Relaxed structures from a DFT study of these cases:
- an N vacancy with added F near the interface of Si3N4 on the polar faces of GaN
- an N vacancy near the interface of Si3N4 on the polar faces of GaN

They can include metastable forms and reference structures, such as a clean host or a free molecule. Learned potentials proposed many of the starting structures, and made any amorphous part.

A periodic cell (FGa75H21N145Si50), relaxed in HSE06:
292
Lattice="11.4786 0 0 -0.4415 11.4701 0 -0.2932 -0.2245 23.9293" pbc="T T T"
H 7.231 10.305 0.012
N 10.156 1.225 0.441
N 0.025 6.622 0.54
N 9.183 4.399 0.679
N 6.989 1.96 0.814
N 3.836 2.707 0.833
N 0.759 3.558 0.832
N 6.129 4.976 0.759
N 2.154 8.852 0.838
N 10.529 9.63 0.79
N 4.303 11.077 0.764
N 1.677 0.426 0.858
N 3.046 5.77 0.884
N 8.298 7.353 0.922
N 5.254 8.072 0.897
N 7.409 10.397 1
Ga 8.734 2.494 1.25
Ga 9.221 10.967 1.317
Ga 6.523 0.266 1.448
Ga 3.369 0.893 1.447
Ga 0.395 1.675 1.364
Ga 5.686 3.168 1.407
Ga 10.948 4.868 1.414
Ga 4.744 6.254 1.415
Ga 1.772 7.024 1.373
Ga 10.126 7.834 1.352
Ga 0.829 10.178 1.398
Ga 2.577 4.075 1.466
Ga 7.842 5.557 1.454
Ga 3.905 9.333 1.491
Ga 6.99 8.611 1.556
N 0.338 1.74 3.342
N 8.783 2.503 3.27
N 10.953 4.83 3.335
N 10.088 7.843 3.314
N 9.202 10.936 3.297
N 6.515 0.193 3.4
N 3.457 0.944 3.401
N 5.636 3.257 3.367
N 2.551 3.997 3.41
N 7.86 5.545 3.376
N 4.795 6.313 3.385
N 1.672 7.087 3.356
N 3.887 9.362 3.411
N 0.794 10.12 3.37
N 6.984 8.611 3.461
Ga 1.664 0.448 3.99
Ga 10.074 1.234 3.997
Ga 6.996 1.994 3.955
Ga 3.883 2.729 4.027
Ga 0.783 3.508 4.005
Ga 9.198 4.265 3.982
Ga 6.084 5.026 4.015
Ga 3.002 5.804 3.984
Ga -0.072 6.598 4.021
Ga 8.332 7.332 4.016
Ga 2.099 8.858 4.03
Ga 10.51 9.644 3.981
Ga 7.439 10.427 4.006
Ga 5.207 8.081 4.052
Ga 4.325 11.155 4.055
N 6.983 1.988 5.928
N 9.196 4.274 5.934
N 10.498 9.646 5.94
N 1.658 0.455 5.967
N 10.068 1.221 5.962
N 3.873 2.74 5.978
N 0.777 3.514 5.962
N 6.084 5.029 5.954
N 2.985 5.807 5.953
N -0.097 6.584 5.967
N 8.314 7.343 5.957
N 5.192 8.095 5.984
N 2.095 8.872 5.98
N 7.43 10.418 5.956
N 4.316 11.159 5.998
Ga 6.533 0.211 6.596
Ga 3.417 0.963 6.623
Ga 0.352 1.734 6.631
Ga 8.738 2.494 6.587
Ga 5.645 3.241 6.589
Ga 2.547 4.022 6.602
Ga 10.954 4.798 6.611
Ga 7.854 5.545 6.553
Ga 4.752 6.297 6.591
Ga 1.673 7.084 6.614
Ga 10.074 7.877 6.608
Ga 6.969 8.629 6.562
Ga 3.861 9.372 6.609
Ga 0.773 10.149 6.634
Ga 9.19 10.909 6.62
N 8.731 2.502 8.54
N 5.631 3.233 8.54
N 7.839 5.549 8.483
N 4.746 6.286 8.535
N 6.944 8.639 8.498
N 3.847 9.363 8.548
N 6.513 0.203 8.558
N 3.407 0.963 8.579
N 0.356 1.737 8.606
N 2.541 4.017 8.561
N 10.962 4.817 8.571
N 1.661 7.089 8.564
N 10.06 7.908 8.555
N 0.765 10.145 8.612
N 9.185 10.908 8.585
Ga 9.175 4.307 9.131
Ga 6.087 5.016 9.148
Ga 8.274 7.35 9.081
Ga 5.187 8.081 9.121
Ga 10.054 1.231 9.2
Ga 6.965 1.985 9.188
Ga 3.861 2.747 9.213
Ga 2.973 5.799 9.198
Ga -0.117 6.636 9.212
Ga 2.094 8.863 9.23
Ga 7.406 10.401 9.179
Ga 4.286 11.144 9.175
Ga 1.667 0.442 9.288
Ga 0.797 3.526 9.254
Ga 10.496 9.66 9.328
N 8.212 7.355 10.961
N 10.029 1.255 11.141
N 9.178 4.357 11.058
N 6.087 4.973 11.1
N 2.959 5.798 11.139
N 5.17 8.043 11.051
N 7.39 10.401 11.146
N 4.25 11.098 11.114
N 6.974 1.973 11.16
N 3.857 2.749 11.168
N -0.158 6.718 11.162
N 2.108 8.838 11.191
N 1.674 0.424 11.271
N 0.787 3.551 11.258
N 10.489 9.72 11.385
Ga 6.448 0.166 11.71
Ga 8.755 2.588 11.709
Ga 10.931 4.913 11.672
Ga 7.819 5.615 11.686
Ga 4.752 6.25 11.702
Ga 6.916 8.591 11.657
Ga 3.894 9.29 11.743
Ga 5.628 3.211 11.764
Ga 1.648 7.061 11.827
Ga 3.452 0.958 11.866
Ga 0.317 1.722 11.853
Ga 2.578 4.052 11.926
Ga 9.841 7.923 11.923
Ga 9.086 11.013 11.867
Ga 0.885 10.096 12.017
H 3.723 1.107 13.445
H 0.188 1.525 13.399
N 6.882 8.31 13.546
N 6.111 0.029 13.551
N 8.986 3.005 13.561
N 10.826 5.322 13.631
N 8.078 5.801 13.602
N 4.993 6.088 13.599
N 4.099 8.709 13.745
N 2.96 4.232 13.801
N 1.67 7.023 13.785
N 9.035 0.026 13.925
N 5.579 3.125 13.864
Si 8.372 7.509 13.925
H -0.028 4.593 14.042
N 1.618 9.802 13.964
H 6.551 3.38 14.067
Si 9.158 4.638 14.1
F 10.923 8.179 14.127
H 4.358 9.642 14.098
Si 5.476 7.593 14.191
H 0.445 2.684 14.433
Si 4.556 4.63 14.354
Si 0.133 6.751 14.431
Si 2.49 8.36 14.489
H 9.335 11.004 14.469
Si 5.617 1.347 14.588
Si 6.974 11.202 14.609
Si 8.859 1.746 14.705
N 0.557 3.424 15.13
Si 0.939 10.592 15.25
N 7.279 1.396 15.275
Si 2.198 3.879 15.275
N 1.553 0.803 15.506
N 8.575 7.907 15.71
N 10.712 10.646 15.667
N 9.232 4.354 15.757
N 4.688 0.456 15.91
N 10.124 1.837 15.902
N 3.394 2.724 15.856
N 5.745 7.636 15.898
N 6.627 10.177 15.905
N 4.726 4.814 16.084
N -0.299 6.698 16.087
Si 10.628 3.459 16.168
N 2.864 8.036 16.185
Si -0.073 0.799 16.273
Si 3.05 1.162 16.288
H 9.089 5.123 16.397
N 1.978 5.216 16.422
Si 7.113 8.582 16.37
Si 9.848 7.562 16.845
Si 4.44 7.921 16.915
N 1.331 10.022 16.892
Si 5.312 10.854 16.912
Si 4.56 3.326 16.987
H 6.441 2.04 17.06
Si 3.484 5.382 17.203
Si 0.539 5.672 17.227
Si -0.326 10.189 17.286
N 4.295 9.569 17.535
N 11.092 4.158 17.635
Si 2.555 9.152 17.596
N 5.717 2.341 17.717
H 6.83 6.025 17.817
N 2.61 1.349 17.929
N 10.348 8.887 17.905
N -0.121 0.304 17.993
N 9.416 6.423 18.05
N 4.108 6.681 18.102
N 7.143 8.749 18.105
N 6.882 0.11 18.163
N 3.532 3.993 18.209
H 2.065 0.61 18.344
N 0.635 6.704 18.623
H 8.751 2.109 18.675
Si 7.951 5.975 18.77
Si 7.406 10.341 18.849
Si 2.699 2.722 18.942
Si 5.936 1.263 19.147
N 9.654 2.177 19.133
Si 10.073 3.854 19.067
N 8.374 4.414 19.328
N 2.138 8.826 19.327
Si 10.39 0.661 19.416
Si 10.575 6.489 19.361
N 9.012 10.645 19.476
Si 10.14 9.271 19.607
Si 6.532 8.111 19.68
Si 4.305 6.263 19.825
N 5.006 -0.075 19.943
N 1.323 3.022 19.967
Si 1.628 7.252 19.959
N 3.836 2.28 20.124
N 10.935 4.956 20.079
N 5.45 4.888 20.18
N 7.521 6.844 20.219
N 2.596 5.852 20.285
N 9.915 7.754 20.297
N 4.929 7.915 20.252
N 6.667 9.737 20.284
N 6.422 2.469 20.36
Si 7.126 4.042 20.432
N 2.162 0.307 20.498
Si 1.139 4.646 20.616
N 0 9.871 20.558
Si 1.744 10.05 20.56
Si 3.797 0.717 20.793
Si 4.919 3.347 20.758
Si 4.811 9.727 20.78
Si 1.152 1.587 21.05
N 11.013 0.917 21.134
H -0.365 10.675 21.082
Si 8.708 7.355 21.45
H 0.165 8.212 21.503
N 0.712 7.355 21.563
N 3.167 9.876 21.649
Si 7.284 10.073 21.891
N 8.39 0.26 22.131
N 7.374 4.296 22.169
N 0.78 4.818 22.322
N 8.216 8.723 22.301
H 7.582 0.804 22.449
N 4.532 3.617 22.413
N 9.555 6.014 22.352
N 5.555 10.137 22.378
N 4.09 0.924 22.469
Si 9.82 1.243 22.499
N 1.687 2.29 22.535
N 10.13 3.018 22.518
H 5.496 6.107 22.559
Si -0.161 6.224 22.646
Si 8.978 4.385 22.835
Si 5.794 4.711 22.937
Si 4.074 10.813 22.942
Si 3.438 2.391 23.041
Si 0.386 3.338 23.039
H 1.911 8.626 23.748
H 10.167 9.388 23.701
H 7.958 7.285 23.842
H 4.999 7.899 23.809

A periodic cell (FGa75H21N145Si50, charge +2), relaxed in r2SCAN:
292
Lattice="11.4786 0 0 -0.4415 11.4701 0 -0.2932 -0.2245 23.9293" pbc="T T T"
H 7.251 10.298 0.028
N 10.158 1.23 0.447
N 0.031 6.63 0.549
N 9.182 4.405 0.691
N 1.686 0.433 0.846
N 6.992 1.966 0.801
N 3.839 2.714 0.844
N 0.76 3.566 0.843
N 6.13 4.981 0.768
N 2.167 8.857 0.837
N 10.539 9.635 0.789
N 4.303 11.092 0.785
N 3.056 5.777 0.871
N 8.305 7.356 0.934
N 5.266 8.079 0.9
N 7.419 10.403 1.018
Ga 8.737 2.499 1.252
Ga 9.233 10.972 1.32
Ga 6.53 0.274 1.447
Ga 0.403 1.678 1.36
Ga 5.692 3.172 1.41
Ga 10.949 4.875 1.424
Ga 4.752 6.263 1.415
Ga 1.784 7.031 1.367
Ga 10.134 7.841 1.353
Ga 0.841 10.183 1.387
Ga 3.373 0.901 1.457
Ga 2.583 4.086 1.466
Ga 7.845 5.561 1.464
Ga 3.918 9.338 1.494
Ga 6.999 8.614 1.564
N 0.356 1.743 3.34
N 8.798 2.506 3.274
N 10.969 4.835 3.347
N 10.107 7.848 3.32
N 9.222 10.939 3.305
N 6.535 0.198 3.405
N 3.476 0.949 3.409
N 5.656 3.262 3.373
N 2.572 4.003 3.411
N 7.877 5.552 3.388
N 4.817 6.318 3.389
N 1.693 7.091 3.358
N 3.911 9.366 3.416
N 0.815 10.125 3.367
N 7.005 8.613 3.472
Ga 1.683 0.453 3.98
Ga 10.093 1.239 3.987
Ga 7.014 1.998 3.954
Ga 3.903 2.736 4.023
Ga 0.805 3.51 3.992
Ga 9.212 4.268 3.98
Ga 6.103 5.031 4.017
Ga 3.026 5.807 3.975
Ga -0.05 6.604 4.016
Ga 8.354 7.336 4.018
Ga 2.124 8.864 4.016
Ga 10.532 9.648 3.974
Ga 7.457 10.43 4.002
Ga 5.23 8.085 4.055
Ga 4.346 11.159 4.052
N 7.011 1.99 5.934
N 9.218 4.277 5.941
N 3.026 5.806 5.949
N 10.531 9.649 5.949
N 1.691 0.461 5.961
N 10.096 1.227 5.96
N 3.907 2.745 5.98
N 0.813 3.511 5.956
N 6.12 5.034 5.967
N -0.063 6.586 5.977
N 8.348 7.347 5.974
N 5.229 8.098 5.997
N 2.133 8.879 5.974
N 7.456 10.417 5.963
N 4.346 11.163 6.003
Ga 6.562 0.214 6.589
Ga 3.449 0.969 6.611
Ga 0.384 1.732 6.613
Ga 8.765 2.493 6.578
Ga 5.677 3.244 6.583
Ga 2.582 4.024 6.587
Ga 10.985 4.785 6.578
Ga 7.886 5.552 6.556
Ga 4.787 6.301 6.588
Ga 1.722 7.088 6.58
Ga 10.108 7.88 6.596
Ga 7.003 8.631 6.566
Ga 3.898 9.376 6.602
Ga 0.816 10.158 6.605
Ga 9.215 10.918 6.596
N 8.764 2.5 8.543
N 5.673 3.239 8.546
N 11.001 4.786 8.546
N 7.885 5.566 8.512
N 4.795 6.291 8.546
N 1.731 7.092 8.536
N 6.996 8.634 8.528
N 6.552 0.2 8.563
N 3.45 0.972 8.576
N 0.394 1.725 8.599
N 2.585 4.02 8.556
N 10.116 7.906 8.588
N 3.894 9.364 8.553
N 0.825 10.158 8.596
N 9.212 10.919 8.573
Ga 9.215 4.296 9.111
Ga 6.126 5.016 9.142
Ga -0.026 6.584 9.1
Ga 8.319 7.357 9.085
Ga 5.228 8.085 9.124
Ga 10.092 1.237 9.189
Ga 6.997 1.982 9.182
Ga 3.904 2.753 9.205
Ga 0.848 3.506 9.225
Ga 3.025 5.796 9.183
Ga 2.14 8.865 9.209
Ga 10.554 9.713 9.234
Ga 7.442 10.407 9.179
Ga 4.323 11.15 9.161
Ga 1.718 0.453 9.278
N 10.071 1.243 11.137
N 9.217 4.344 11.053
N 6.151 4.992 11.112
N 3.016 5.796 11.138
N -0.033 6.626 11.063
N 8.348 7.385 11.056
N 5.243 8.048 11.073
N 4.281 11.104 11.106
N 7.003 1.966 11.162
N 3.905 2.761 11.17
N 0.84 3.521 11.235
N 2.145 8.838 11.179
N 7.431 10.394 11.163
N 1.727 0.43 11.279
Ga 10.12 7.91 11.448
N 10.553 9.745 11.373
Ga 10.986 4.847 11.623
Ga 6.476 0.163 11.714
Ga 8.78 2.562 11.691
Ga 7.883 5.607 11.652
Ga 4.802 6.253 11.699
Ga 6.98 8.601 11.677
Ga 3.933 9.299 11.722
Ga 5.674 3.219 11.775
Ga 1.718 7.056 11.796
Ga 3.504 0.975 11.853
Ga 0.357 1.71 11.857
Ga 2.612 4.046 11.919
Ga 9.111 11.022 11.88
Ga 0.949 10.116 12.02
H 0.201 1.521 13.393
N 6.087 -0.027 13.542
H 3.841 1.15 13.457
N 8.967 2.968 13.546
N 10.841 5.209 13.58
N 8.188 5.803 13.59
N 4.998 6.105 13.607
N 6.891 8.271 13.581
N 1.487 7.109 13.741
F 10.284 7.768 13.684
N 4.033 8.72 13.742
N 2.935 4.271 13.796
N 9.014 0.004 13.934
N 5.566 3.147 13.85
H 0.007 4.492 13.999
N 1.529 9.797 13.965
H 6.534 3.37 14.103
Si 9.213 4.561 14.09
H 4.269 9.661 14.102
Si 5.387 7.629 14.206
Si -0.018 6.695 14.343
Si 8.052 7.294 14.282
Si 4.539 4.638 14.355
Si 5.53 1.315 14.543
H 0.441 2.634 14.459
Si 2.4 8.369 14.503
H 9.312 10.99 14.495
Si 6.942 11.207 14.621
Si 8.818 1.727 14.712
N 0.536 3.399 15.134
N 7.226 1.399 15.245
Si 2.171 3.883 15.268
Si 0.879 10.597 15.261
N 1.498 0.802 15.506
N 9.221 4.344 15.749
N 10.653 10.625 15.678
N 3.362 2.721 15.839
N 8.484 7.884 15.812
N 4.632 0.436 15.898
N 10.079 1.83 15.911
N 5.694 7.658 15.904
N 6.585 10.191 15.921
N -0.373 6.771 16.016
N 4.701 4.821 16.081
Si 10.615 3.441 16.188
N 2.808 8.039 16.173
Si -0.126 0.789 16.29
Si 3.002 1.163 16.287
H 9.072 5.115 16.389
N 1.944 5.245 16.387
Si 7.02 8.63 16.458
Si 9.819 7.575 16.909
Si 4.373 7.919 16.926
N 1.283 10.016 16.893
Si 5.258 10.872 16.931
Si 4.53 3.327 16.982
H 6.417 2.054 17.065
Si 3.444 5.383 17.203
Si 0.51 5.713 17.194
Si -0.367 10.19 17.308
N 4.248 9.57 17.536
N 11.075 4.19 17.623
Si 2.507 9.167 17.62
N 5.683 2.345 17.715
H 6.813 6.03 17.824
N 2.574 1.345 17.928
N 10.29 8.904 17.93
N -0.156 0.305 18.004
N 9.391 6.417 18.067
N 4.062 6.683 18.102
N 6.845 0.116 18.173
N 3.481 3.989 18.188
N 7.097 8.761 18.152
H 2.042 0.602 18.355
N 0.599 6.74 18.59
H 8.714 2.127 18.708
Si 7.919 5.975 18.794
Si 2.667 2.72 18.944
Si 7.367 10.363 18.891
N 9.64 2.19 19.122
Si 10.056 3.866 19.074
Si 5.896 1.27 19.162
N 8.355 4.415 19.336
N 2.101 8.84 19.339
Si 10.359 0.673 19.435
Si 10.56 6.495 19.378
N 8.977 10.66 19.501
Si 6.499 8.115 19.731
Si 10.1 9.284 19.652
Si 4.277 6.262 19.837
N 4.97 -0.081 19.95
N 1.298 3.018 19.973
Si 1.602 7.26 19.957
N 3.828 2.282 20.105
N 10.928 4.965 20.077
N 5.425 4.889 20.161
N 7.497 6.848 20.24
N 2.561 5.85 20.271
N 9.888 7.755 20.308
N 4.89 7.913 20.27
N 6.636 9.744 20.318
N 6.404 2.464 20.37
Si 7.115 4.027 20.446
N 2.137 0.312 20.508
Si 1.127 4.642 20.627
N -0.035 9.88 20.59
Si 1.713 10.058 20.593
Si 3.772 0.727 20.801
Si 4.896 3.356 20.761
Si 4.773 9.728 20.811
N 10.986 0.923 21.141
Si 1.126 1.588 21.066
H -0.396 10.693 21.108
Si 8.691 7.358 21.478
H 0.156 8.225 21.522
N 0.697 7.361 21.561
N 3.132 9.869 21.68
Si 7.255 10.087 21.924
N 8.359 0.277 22.147
N 7.361 4.299 22.178
N 0.771 4.824 22.329
N 8.202 8.737 22.315
N 4.512 3.631 22.414
N 9.546 6.019 22.364
N 5.525 10.138 22.406
H 7.557 0.819 22.492
N 4.075 0.933 22.474
Si 9.798 1.251 22.511
N 1.673 2.295 22.544
N 10.118 3.027 22.521
H 5.489 6.115 22.563
Si -0.165 6.232 22.66
Si 8.967 4.389 22.845
Si 5.782 4.719 22.95
Si 4.048 10.823 22.967
Si 3.426 2.4 23.054
Si 0.377 3.346 23.051
H 1.933 8.632 23.744
H 10.176 9.396 23.697
H 5.013 7.91 23.809
H 7.956 7.283 23.853

A periodic cell (FGa75H21N145Si50, charge +1, net moment 1 μB), relaxed in r2SCAN:
292
Lattice="11.4786 0 0 -0.4415 11.4701 0 -0.2932 -0.2245 23.9293" pbc="T T T"
H 7.239 10.3 0.02
N 10.16 1.225 0.445
N 0.031 6.624 0.55
N 9.185 4.4 0.689
N 1.684 0.426 0.84
N 6.992 1.961 0.796
N 3.84 2.707 0.844
N 0.762 3.56 0.841
N 6.134 4.976 0.771
N 2.163 8.851 0.837
N 10.536 9.63 0.788
N 4.305 11.082 0.779
N 3.054 5.77 0.867
N 8.303 7.351 0.93
N 5.262 8.072 0.897
N 7.416 10.398 1.009
Ga 8.735 2.495 1.256
Ga 9.229 10.966 1.321
Ga 0.403 1.672 1.365
Ga 5.693 3.166 1.414
Ga 10.951 4.868 1.427
Ga 4.749 6.256 1.419
Ga 1.783 7.024 1.374
Ga 10.132 7.836 1.356
Ga 0.838 10.178 1.392
Ga 6.53 0.27 1.45
Ga 3.371 0.893 1.456
Ga 2.584 4.08 1.471
Ga 7.847 5.556 1.467
Ga 3.913 9.332 1.496
Ga 6.996 8.609 1.561
N 0.349 1.737 3.341
N 8.791 2.502 3.273
N 10.962 4.829 3.346
N 10.099 7.843 3.318
N 9.214 10.934 3.3
N 6.527 0.194 3.402
N 3.466 0.943 3.407
N 5.649 3.255 3.372
N 2.563 3.998 3.413
N 7.87 5.546 3.387
N 4.807 6.312 3.389
N 1.685 7.085 3.358
N 3.901 9.36 3.415
N 0.807 10.119 3.366
N 6.996 8.609 3.466
Ga 1.674 0.446 3.992
Ga 10.084 1.233 3.995
Ga 7.007 1.992 3.963
Ga 3.895 2.729 4.029
Ga 0.796 3.505 4.003
Ga 9.206 4.263 3.988
Ga 6.095 5.025 4.021
Ga 3.016 5.803 3.988
Ga -0.06 6.599 4.023
Ga 8.344 7.332 4.023
Ga 2.113 8.858 4.026
Ga 10.522 9.644 3.98
Ga 7.449 10.425 4.007
Ga 5.22 8.08 4.057
Ga 4.337 11.154 4.056
N 6.999 1.985 5.935
N 9.208 4.271 5.943
N 10.514 9.644 5.944
N 1.674 0.453 5.967
N 10.081 1.22 5.96
N 3.891 2.739 5.98
N 0.796 3.509 5.961
N 6.102 5.027 5.964
N 3.006 5.803 5.955
N -0.08 6.582 5.974
N 8.331 7.342 5.969
N 5.212 8.093 5.993
N 2.114 8.871 5.978
N 7.443 10.415 5.96
N 4.333 11.158 6
Ga 6.548 0.208 6.601
Ga 3.434 0.961 6.62
Ga 0.365 1.729 6.626
Ga 8.753 2.488 6.591
Ga 5.662 3.238 6.593
Ga 2.566 4.018 6.599
Ga 10.971 4.789 6.6
Ga 7.871 5.545 6.56
Ga 4.771 6.295 6.594
Ga 1.698 7.082 6.602
Ga 10.091 7.877 6.607
Ga 6.987 8.629 6.571
Ga 3.88 9.371 6.609
Ga 0.792 10.148 6.624
Ga 9.202 10.911 6.614
N 8.749 2.496 8.548
N 5.653 3.23 8.548
N 7.862 5.555 8.503
N 4.772 6.283 8.543
N 6.971 8.636 8.518
N 6.534 0.198 8.564
N 3.428 0.962 8.576
N 0.371 1.728 8.601
N 2.564 4.011 8.56
N 10.983 4.8 8.564
N 1.695 7.084 8.555
N 10.087 7.906 8.573
N 3.87 9.359 8.551
N 0.79 10.142 8.605
N 9.197 10.911 8.579
Ga 9.195 4.296 9.126
Ga 8.297 7.352 9.083
Ga 5.207 8.08 9.124
Ga 10.072 1.225 9.213
Ga 6.983 1.978 9.196
Ga 3.884 2.741 9.215
Ga 0.823 3.51 9.242
Ga 6.107 5.01 9.151
Ga 3 5.79 9.192
Ga -0.074 6.61 9.161
Ga 2.117 8.859 9.218
Ga 7.427 10.406 9.2
Ga 4.306 11.144 9.175
Ga 1.689 0.442 9.275
Ga 10.516 9.69 9.294
N 8.273 7.367 11.009
N 10.052 1.24 11.149
N 9.199 4.349 11.059
N 6.12 4.976 11.113
N 2.99 5.786 11.139
N -0.098 6.674 11.123
N 5.202 8.038 11.06
N 4.262 11.099 11.113
N 6.992 1.966 11.17
N 3.881 2.744 11.172
N 0.817 3.531 11.248
N 2.128 8.829 11.186
N 7.41 10.402 11.164
N 1.688 0.416 11.252
N 10.507 9.736 11.386
Ga 10.961 4.871 11.648
Ga 6.459 0.164 11.736
Ga 8.774 2.567 11.713
Ga 7.851 5.603 11.676
Ga 4.778 6.247 11.703
Ga 9.987 7.917 11.666
Ga 6.939 8.609 11.666
Ga 3.917 9.295 11.732
Ga 5.65 3.202 11.774
Ga 1.695 7.049 11.814
Ga 3.458 0.953 11.872
Ga 0.334 1.705 11.852
Ga 2.6 4.036 11.924
Ga 0.906 10.1 11.984
Ga 9.077 11.036 11.988
H 3.614 1.079 13.443
H 0.234 1.522 13.398
N 6.059 0.002 13.567
N 9.002 2.989 13.561
N 10.856 5.256 13.609
N 8.16 5.828 13.593
N 5.003 6.088 13.606
N 6.856 8.311 13.558
N 2.956 4.236 13.803
N 1.649 7.017 13.777
N 4.074 8.711 13.751
N 8.995 0.037 13.868
N 5.581 3.126 13.873
F 10.739 7.986 13.851
H 0.003 4.519 14.005
Si 8.256 7.478 14.046
N 1.566 9.758 13.959
H 6.556 3.374 14.085
Si 9.191 4.604 14.1
H 4.334 9.653 14.093
Si 5.437 7.602 14.205
H 0.445 2.658 14.434
Si 4.556 4.627 14.357
Si 0.118 6.692 14.391
Si 2.473 8.339 14.496
Si 5.652 1.335 14.611
Si 8.878 1.657 14.645
Si 6.998 11.192 14.568
N 0.555 3.39 15.146
H 9.868 10.488 15.128
Si 0.975 10.582 15.245
N 7.29 1.388 15.281
Si 2.191 3.874 15.273
N 1.546 0.777 15.535
N 8.552 7.93 15.742
N 10.715 10.637 15.684
N 9.23 4.363 15.76
N 4.681 0.456 15.925
N 10.114 1.819 15.905
N 3.38 2.724 15.865
N 5.73 7.64 15.908
N 6.617 10.185 15.898
N 4.721 4.821 16.087
N -0.311 6.743 16.052
Si 10.612 3.447 16.174
N 2.845 8.036 16.189
Si -0.056 0.853 16.313
Si 3.062 1.165 16.305
H 9.101 5.14 16.394
N 1.966 5.228 16.405
Si 7.076 8.611 16.403
Si 9.837 7.562 16.863
Si 4.423 7.919 16.927
N 1.304 10.007 16.887
Si 5.31 10.861 16.912
Si 4.558 3.335 16.993
H 6.452 2.068 17.07
Si 3.47 5.386 17.203
Si 0.533 5.69 17.213
Si -0.317 10.186 17.359
N 4.281 9.574 17.538
N 11.087 4.168 17.627
Si 2.545 9.154 17.61
N 5.72 2.359 17.726
H 6.824 6.02 17.813
N 2.603 1.348 17.939
N 10.312 8.899 17.916
N -0.121 0.306 18.002
N 9.405 6.423 18.052
N 4.091 6.683 18.108
N 7.129 8.755 18.124
N 6.881 0.114 18.169
N 3.51 3.997 18.204
H 2.128 0.588 18.4
H 8.765 2.104 18.618
N 0.62 6.724 18.609
Si 7.935 5.97 18.776
Si 2.688 2.73 18.949
Si 7.393 10.35 18.87
N 9.648 2.176 19.119
Si 10.066 3.856 19.069
Si 5.937 1.264 19.154
N 8.368 4.411 19.329
N 2.119 8.837 19.331
Si 10.374 0.669 19.44
Si 10.569 6.487 19.366
N 9.003 10.652 19.489
Si 10.114 9.271 19.643
Si 6.521 8.113 19.703
Si 4.297 6.26 19.836
N 4.993 -0.073 19.946
N 1.308 3.019 19.969
Si 1.618 7.256 19.964
N 3.825 2.29 20.128
N 10.931 4.958 20.077
N 5.443 4.886 20.17
N 7.514 6.844 20.225
N 2.582 5.851 20.283
N 9.906 7.746 20.304
N 4.915 7.914 20.264
N 6.659 9.74 20.301
N 6.418 2.461 20.374
Si 7.128 4.029 20.441
N 2.156 0.308 20.507
Si 1.133 4.641 20.626
N -0.015 9.877 20.57
Si 1.736 10.053 20.584
Si 3.793 0.728 20.8
Si 4.912 3.353 20.767
Si 4.797 9.726 20.798
N 11.003 0.921 21.137
Si 1.144 1.587 21.062
H -0.378 10.687 21.092
Si 8.702 7.35 21.467
H 0.167 8.223 21.529
N 0.711 7.362 21.572
N 3.153 9.865 21.669
Si 7.273 10.08 21.91
N 8.376 0.271 22.135
N 7.372 4.297 22.176
N 0.777 4.821 22.328
N 8.22 8.732 22.304
N 4.528 3.626 22.42
N 9.555 6.015 22.361
N 5.544 10.136 22.394
H 7.57 0.812 22.474
N 4.089 0.927 22.475
Si 9.808 1.248 22.512
N 1.684 2.292 22.542
N 10.127 3.022 22.519
H 5.504 6.112 22.567
Si -0.157 6.23 22.664
Si 8.975 4.385 22.845
Si 5.794 4.716 22.953
Si 4.064 10.816 22.961
Si 3.438 2.395 23.054
Si 0.386 3.341 23.051
H 1.926 8.623 23.744
H 10.172 9.388 23.696
H 7.957 7.274 23.848
H 5.005 7.9 23.807
